With PBE0-D3(BJ), we obtain for the gas-phase reaction ZnCl(NMe2) → ZnCl + NMe2 (remark: not checked against measurements) a bond dissociation enthalpy, ΔH_298 of 260.2 kJ/mol and an entropy change of the reaction at 298 K and 1 bar of 164 J/(mol K).

With CCSD(T)//PBE0-D3(BJ), we obtain for the gas-phase reaction SbMe2(OiPr) → SbMe2 + OiPr (remark: not checked against measurements) a bond dissociation enthalpy, ΔH_298 of 304.5 kJ/mol.

Calculations on the gas-phase reaction BiCl2(NHMe) → BiCl2 + NHMe with PBE0-D3(BJ) (remark: not checked against measurements) yield a bond dissociation enthalpy, ΔH_298 of 201.5 kJ/mol and an entropy change of the reaction at 298 K and 1 bar of 168 J/(mol K).

Calculations on the gas-phase reaction GeCl3(OH) → GeCl3 + OH with PBE0-D3(BJ) (remark: not checked against measurements) yield a bond dissociation enthalpy, ΔH_298 of 389.9 kJ/mol and an entropy change of the reaction at 298 K and 1 bar of 149 J/(mol K).

With CCSD(T)//PBE0-D3(BJ), we obtain for the gas-phase reaction Ti(OMe)4(OMe2) → Ti(OMe)4 + Me2O (remark: not checked against measurements) a bond dissociation enthalpy, ΔH_298 of 46.1 kJ/mol.

Calculations on the gas-phase reaction Ir(MeCp)(CO)2 → Ir(CO)2 + MeCp with r²SCAN-D4//PBE0-D3(BJ) (remark: not checked against measurements; spin-orbit coupling is treated only roughly) yield a bond dissociation enthalpy, ΔH_298 of 379.2 kJ/mol.

With r²SCAN-D4//PBE0-D3(BJ), we obtain for the gas-phase reaction AlMeCl2(CO) → AlMeCl2 + CO (remark: this method missed its lab check) a bond dissociation enthalpy, ΔH_298 of 45.6 kJ/mol.

With PBE0-D3(BJ), we obtain for the gas-phase reaction Pt(thd)2 → Pt(thd) + thd (thd: 2,2,6,6-tetramethyl-3,5-heptanedionato) (remark: not checked against measurements) a bond dissociation enthalpy, ΔH_298 of 477.2 kJ/mol and an entropy change of the reaction at 298 K and 1 bar of 271 J/(mol K).

Calculations on the gas-phase reaction SiF4(AsH3) → SiF4 + AsH3 with CCSD(T)//PBE0-D3(BJ) (remark: not checked against measurements; a ligand is only loosely held) yield a bond dissociation enthalpy, ΔH_298 of 1.6 kJ/mol.

With ωB97M-V//PBE0-D3(BJ), we obtain for the gas-phase reaction AgEt → Ag + Et a bond dissociation enthalpy, ΔH_298 of 161.3 kJ/mol, a ΔG_rxn at 298 K and 1 bar of 122 kJ/mol, a ΔG_rxn at 500 K and 1 bar of 95 kJ/mol and a ΔG_rxn at 700 K and 1 bar of 69 kJ/mol.

With CCSD(T)//PBE0-D3(BJ), we obtain for the gas-phase reaction Ni(CO)3(SMe2) → Ni(CO)3 + Me2S a bond dissociation enthalpy, ΔH_298 of 94.5 kJ/mol.

With r²SCAN-D4//PBE0-D3(BJ), we obtain for the gas-phase reaction SeCl2 → SeCl + Cl a bond dissociation enthalpy, ΔH_298 of 247.5 kJ/mol.

Calculations on the gas-phase reaction IrCp(C4H6) → IrCp + butadiene (C4H6: butadiene) with CCSD(T)//PBE0-D3(BJ) (remark: not checked against measurements) yield a bond dissociation enthalpy, ΔH_298 of 464.7 kJ/mol.

Calculations on the gas-phase reaction WCl(OH)5 → W(OH)5 + Cl with ωB97M(2)//PBE0-D3(BJ) yield a bond dissociation enthalpy, ΔH_298 of 278.5 kJ/mol.

Calculations on the gas-phase reaction Co(acac)(C2H4)2 → Co(acac)(C2H4) + C2H4 (acac: acetylacetonato) with ωB97M(2)//PBE0-D3(BJ) (remark: this method missed its lab check; a ground state's spin is unsure) yield a bond dissociation enthalpy, ΔH_298 of 70.3 kJ/mol.

With ωB97M(2)//PBE0-D3(BJ), we obtain for the gas-phase reaction SnMe(OMe)3 → SnMe(OMe)2 + OMe (remark: not checked against measurements) a bond dissociation enthalpy, ΔH_298 of 329.8 kJ/mol.

Calculations on the gas-phase reaction AlMe2(OH) → AlMe2 + OH with r²SCAN-D4//PBE0-D3(BJ) (remark: not checked against measurements) yield a bond dissociation enthalpy, ΔH_298 of 527.7 kJ/mol.

Calculations on the gas-phase reaction Mg(CF3)2 → Mg(CF3) + CF3 with ωB97M(2)//PBE0-D3(BJ) (remark: not checked against measurements) yield a bond dissociation enthalpy, ΔH_298 of 261.6 kJ/mol.

Calculations on the gas-phase reaction W(CO)4 → W(CO)3 + CO with ωB97M-V//PBE0-D3(BJ) (remark: this method missed its lab check) yield a bond dissociation enthalpy, ΔH_298 of 175.7 kJ/mol, a ΔG_rxn at 298 K and 1 bar of 132 kJ/mol, a ΔG_rxn at 500 K and 1 bar of 101 kJ/mol and a ΔG_rxn at 700 K and 1 bar of 70 kJ/mol.

Calculations on the gas-phase reaction V(NtBu)(NEt2)3 → V(NtBu)(NEt2)2 + NEt2 with r²SCAN-D4//PBE0-D3(BJ) (remark: not checked against measurements) yield a bond dissociation enthalpy, ΔH_298 of 280.6 kJ/mol.

Calculations on the gas-phase reaction Sb(OH)3 → Sb(OH)2 + OH with PBE0-D3(BJ) (remark: not checked against measurements) yield a bond dissociation enthalpy, ΔH_298 of 366.4 kJ/mol and an entropy change of the reaction at 298 K and 1 bar of 156 J/(mol K).

Calculations on the gas-phase reaction B(OtBu)3 → B(OtBu)2 + OtBu with r²SCAN-D4//PBE0-D3(BJ) (remark: not checked against measurements) yield a bond dissociation enthalpy, ΔH_298 of 518.0 kJ/mol.

Calculations on the gas-phase reaction Cu(hfac)(SMe2) → Cu(hfac) + Me2S (hfac: hexafluoroacetylacetonato) with ωB97M-V//PBE0-D3(BJ) (remark: this method missed its lab check) yield a bond dissociation enthalpy, ΔH_298 of 138.4 kJ/mol, a ΔG_rxn at 298 K and 1 bar of 93 kJ/mol, a ΔG_rxn at 500 K and 1 bar of 60 kJ/mol and a ΔG_rxn at 700 K and 1 bar of 27 kJ/mol.

Calculations on the gas-phase reaction CaCp2 → CaCp + Cp with ωB97M-V//PBE0-D3(BJ) (remark: not checked against measurements) yield a bond dissociation enthalpy, ΔH_298 of 401.7 kJ/mol, a ΔG_rxn at 298 K and 1 bar of 347 kJ/mol, a ΔG_rxn at 500 K and 1 bar of 308 kJ/mol and a ΔG_rxn at 700 K and 1 bar of 270 kJ/mol.

Calculations on the gas-phase reaction Ti(SiH3)(OMe)3 → Ti(SiH3)(OMe)2 + OMe with ωB97M(2)//PBE0-D3(BJ) (remark: not checked against measurements) yield a bond dissociation enthalpy, ΔH_298 of 433.4 kJ/mol.

Calculations on the gas-phase reaction Cr(acnac)3 → Cr(acnac)2 + acnac (acnac: 4-methylamino-3-penten-2-onato) with ωB97M(2)//PBE0-D3(BJ) (remark: not checked against measurements) yield a bond dissociation enthalpy, ΔH_298 of 331.9 kJ/mol.

With CCSD(T)//PBE0-D3(BJ), we obtain for the gas-phase reaction TiCl3(NEtMe) → TiCl2(NEtMe) + Cl a bond dissociation enthalpy, ΔH_298 of 409.1 kJ/mol.

Calculations on the gas-phase reaction HfI(OMe)3 → HfI(OMe)2 + OMe with ωB97M-V//PBE0-D3(BJ) (remark: not checked against measurements) yield a bond dissociation enthalpy, ΔH_298 of 492.9 kJ/mol, a ΔG_rxn at 298 K and 1 bar of 440 kJ/mol, a ΔG_rxn at 500 K and 1 bar of 401 kJ/mol and a ΔG_rxn at 700 K and 1 bar of 362 kJ/mol.

Calculations on the gas-phase reaction BMe3(OH2) → BMe3 + H2O with ωB97M(2)//PBE0-D3(BJ) (remark: this method missed its lab check) yield a bond dissociation enthalpy, ΔH_298 of 8.3 kJ/mol.

Calculations on the gas-phase reaction InCl2(OtBu) → InCl(OtBu) + Cl with ωB97M-V//PBE0-D3(BJ) (remark: not checked against measurements) yield a bond dissociation enthalpy, ΔH_298 of 368.7 kJ/mol, a ΔG_rxn at 298 K and 1 bar of 328 kJ/mol, a ΔG_rxn at 500 K and 1 bar of 299 kJ/mol and a ΔG_rxn at 700 K and 1 bar of 271 kJ/mol.

With ωB97M(2)//PBE0-D3(BJ), we obtain for the gas-phase reaction GeMe3(NCO) → GeMe3 + NCO (remark: not checked against measurements) a bond dissociation enthalpy, ΔH_298 of 449.3 kJ/mol.

Calculations on the gas-phase reaction Hf(OMe)3(OiPr) → Hf(OMe)3 + OiPr with ωB97M(2)//PBE0-D3(BJ) (remark: not checked against measurements) yield a bond dissociation enthalpy, ΔH_298 of 495.4 kJ/mol.